Relaxed structures from a DFT study of S on N's site next to Sc on Al's site in AlN (P63mc)

They can include metastable forms, forms that only their symmetry keeps from distorting, and reference structures, such as a clean host or a free molecule. Many lattices were held, and may come from another functional. Learned potentials proposed many of the starting structures, and made any amorphous part.

A supercell with the defect (79 Al, 79 N, 1 S and 1 Sc atoms, charge +1), relaxed in r2SCAN:
160
Lattice="-12.4285 0 0 6.2142 -5.3817 9.9579 -1.5536 13.4542 0" pbc="T T T"
Al -12.439 1.773 0.007
Al -9.308 1.769 0.001
Al -6.215 1.794 0.011
Al -3.111 1.8 0.015
Al -4.661 4.482 0.003
Al -6.198 7.17 0.002
Al -3.125 7.172 0.002
Al -7.757 9.886 0.012
Al -4.662 9.87 0.001
Al -1.563 9.886 0.01
Al -12.427 12.559 0.007
Al -9.318 12.557 0.011
Al -6.209 12.565 0.004
Al -3.118 12.558 0.002
N -10.874 4.255 1.798
N -9.13 7.291 1.799
N -0.191 7.291 1.798
N -10.874 -0.906 1.901
N -7.76 -0.909 1.907
N -4.652 -0.88 1.902
N -1.572 -0.897 1.899
N -9.299 1.745 1.898
N -0.021 1.746 1.902
N -6.214 1.793 1.909
N -3.11 1.802 1.91
N -7.775 4.486 1.903
N -4.662 4.48 1.905
N -1.546 4.489 1.903
Sc -10.875 6.276 1.926
N -6.181 7.178 1.894
N -3.141 7.18 1.894
N -10.875 9.856 1.899
N -7.74 9.905 1.903
N -4.663 9.876 1.898
N -1.58 9.905 1.9
Al -10.873 0.883 2.484
Al -7.751 0.876 2.496
Al -4.658 0.906 2.499
Al -1.575 0.883 2.494
Al -9.305 3.527 2.477
Al -0.016 3.529 2.478
Al -6.214 3.583 2.495
Al -3.107 3.588 2.496
Al -7.719 6.291 2.479
Al -4.661 6.273 2.488
Al -1.602 6.293 2.479
Al -9.283 9.014 2.48
Al -6.206 8.972 2.482
Al -3.116 8.976 2.481
Al -0.039 9.014 2.48
Al -10.873 11.658 2.488
Al -7.748 11.681 2.495
Al -4.668 11.662 2.495
Al -1.568 11.682 2.486
S 1.552 6.276 4.342
N -9.321 -1.796 4.387
N -6.194 -1.77 4.397
N -3.117 -1.794 4.399
N -0.012 -1.768 4.384
N -7.746 0.878 4.398
N -4.658 0.906 4.404
N -1.58 0.885 4.396
N 1.554 0.888 4.387
N -9.295 3.529 4.383
N -0.026 3.53 4.384
N -6.216 3.582 4.399
N -3.105 3.587 4.399
N -7.714 6.282 4.386
N -4.661 6.27 4.384
N -1.607 6.285 4.385
N -9.288 9.024 4.386
N -6.21 8.967 4.387
N -3.111 8.973 4.388
N -0.034 9.025 4.387
Al -7.764 -0.91 4.975
Al -4.653 -0.878 4.998
Al -1.566 -0.899 4.978
Al 1.553 -0.903 4.977
Al -9.299 1.741 4.976
Al -0.023 1.741 4.975
Al -6.207 1.79 4.994
Al -3.114 1.797 4.995
Al -7.767 4.481 4.978
Al -4.661 4.484 4.974
Al -1.554 4.484 4.979
Al -6.172 7.178 4.984
Al -3.149 7.181 4.982
Al -7.733 9.909 4.977
Al -4.663 9.868 4.977
Al -1.586 9.916 4.981
Al 1.553 9.875 4.984
Al 1.554 4.195 5.072
Al -9.079 7.32 5.072
Al -0.243 7.323 5.073
N -6.21 -3.592 6.872
N -3.107 -3.598 6.872
N -0.004 -3.583 6.879
N 3.106 -3.591 6.881
N -7.774 -0.907 6.867
N -4.658 -0.888 6.916
N -1.55 -0.904 6.869
N 1.553 -0.902 6.876
N -6.209 1.791 6.912
N -3.112 1.794 6.913
N 0.002 1.789 6.869
N 3.105 1.789 6.87
N 1.553 4.45 6.915
N -7.779 4.491 6.873
N -4.661 4.495 6.867
N -1.542 4.492 6.873
N -9.296 7.193 6.913
N -6.211 7.176 6.881
N -3.109 7.176 6.879
N -0.027 7.196 6.915
Al -6.215 3.608 7.447
Al -3.106 3.61 7.448
Al -6.228 -1.803 7.453
Al -3.091 -1.809 7.452
Al 0.001 -1.792 7.474
Al 3.103 -1.795 7.471
Al -7.781 0.881 7.45
Al -4.66 0.899 7.513
Al -1.541 0.883 7.451
Al 1.553 0.889 7.466
Al -0.017 3.571 7.494
Al 3.124 3.572 7.494
Al -7.752 6.275 7.496
Al -4.66 6.283 7.476
Al -1.57 6.275 7.497
Al 1.552 6.278 7.456
Al -6.212 8.969 7.473
Al -3.106 8.969 7.473
Al -0.004 8.995 7.5
Al 3.107 8.991 7.496
N -6.246 -1.823 9.339
N -3.075 -1.825 9.338
N -1.519 0.88 9.336
N 4.626 0.881 9.335
N -6.222 3.632 9.334
N -3.098 3.632 9.335
N -4.661 -4.484 9.371
N -1.543 -4.494 9.368
N 1.555 -4.475 9.384
N 4.649 -4.484 9.379
N 0.003 -1.798 9.372
N 3.103 -1.795 9.37
N 1.553 0.89 9.36
N -0.005 3.584 9.38
N 3.111 3.586 9.38
N -7.771 6.289 9.379
N -4.659 6.286 9.372
N -1.55 6.287 9.379
N 1.55 6.278 9.353
N -4.66 0.897 9.501
Al -4.66 -1.023 9.877
Al -6.319 1.857 9.877
Al -3.002 1.857 9.878
Al -1.547 -0.904 9.953
Al 4.653 -0.903 9.953
Al -4.661 4.495 9.952
